## Re2YSiC [#63], uniaxial [100] strain of +1.5%, laterally clamped
GGA-PBEsol results
mean distance to the nearest neighbour: 2.198 Å
shortest distance from C to its first shell of neighbours: 1.934 Å
longest distance from C to its first shell of neighbours: 1.934 Å

## AlIn5As6 [#8]
PBE0 results
calculated band gap: 1.30 eV

## SnCo [#221]
WC results
density of states within about 0.2 eV of the Fermi level: 1.010 states/eV per atom
mean Fermi velocity: 2.365 10⁵ m/s
spin polarisation near the Fermi level: -62.59 %
largest spin moment on one atom: 0.620 μB

## AlGaYN3 [#156], in the ScGaAlN3 lattice
GGA-PBE results
mean distance to the nearest neighbour: 1.926 Å
mean distance from the Y site to its 4 nearest neighbours: 2.135 Å

## ordered Zr0.5Ti0.5SiO4 [#143]
TPSS results
calculated band gap: 4.47 eV

## SnGe2STe2 [#8], ε_[010] = -1%, uniaxial
GGA-PBE results
volume: 27.6 Å³/atom

## CHfSiO6 [#1], ε_biax = +1% in the (100) plane
GGA-PBEsol results
calculated band gap: 4.68 eV

## In4As3N [#215]
optB86b-vdW results
remark: doubtful
density of states within about 0.2 eV of the Fermi level: 0.105 states/eV per atom

## CoTe, isolated sheet
DFT-LDA results
remark: doubtful
density of states within about 0.2 eV of the Fermi level: 1.183 states/eV per atom

## AlGa2N3 [#156]
GLLB-SC results
hole mass (harmonic mean over directions): 0.510 m_e

## δ′-NbN [#194], ε_[0001] = +2%, uniaxial
GGA-PBEsol results
lattice constant a: 2.945 Å
lattice constant c: 5.616 Å
density: 8.416 g/cm³
mean distance to the nearest neighbour: 2.205 Å
shortest distance from Nb to its first shell of neighbours: 2.205 Å
longest distance from Nb to its first shell of neighbours: 2.205 Å
lab value: unstrained NbN (NaCl type, Fm-3m): density 8.371 g/cm³ (298 K, theoretical, from lattice constants); unstrained NbN (δ', anti-NiAs type, P63/mmc): a = 2.968, c = 5.535 Å (nominal formula, NbNx)

## pyrochlore Cd2Sb2O7, ε_biax = -3% in the (001) plane
GGA-PBE results
volume: 12.5 Å³/atom